Simulation summary

Crystal, System, Functional, Remark, Initial-state Ga 1s binding-energy shift (relative to its element's mean in the defect-free film) [eV], Initial-state Ga 1s binding-energy shift (relative to the same atom without the defect) [eV]
"amorphous mixed oxide of indium, gallium and zinc in the atomic proportions 3:1:1", "Ga atom (bonded to 4 O; 3.34 Å from the defect) at an O vacancy (charge 0; the missing O was bonded to 2 In and 2 Zn; nearest metals In at 1.7 Å, Zn at 2.1 Å, In at 2.2 Å, Zn at 2.6 Å and Ga at 3.2 Å)", r²SCAN, not checked against measurements; a learned potential made the glass; with the core hole its sign may differ, 0.09, 0.09
"amorphous mixed oxide of indium, gallium and zinc in the atomic proportions 2:1:2", "Ga atom (bonded to 5 O; to 6 O without the defect; 3.66 Å from the defect) at an O vacancy holding one H (charge +1; as H on metal; the missing O was bonded to 1 In and 2 Ga; nearest metals Ga at 2.1 Å, Ga at 2.4 Å, In at 2.7 Å, Zn at 3.2 Å and Zn at 3.2 Å)", r²SCAN, "not checked against measurements; a learned potential made the glass; without the cell's charged background, about 0.2 eV higher per unit of positive charge; with the core hole its sign may differ", 0.10, 0.17